Computed values

formula & symmetry & system & functional & surface formation energy [J m⁻²] \\
\hline
BaMg$_3$Zn$_2$ & P6/mmm & (10-11) surface plane & r²SCAN & 0.7 \\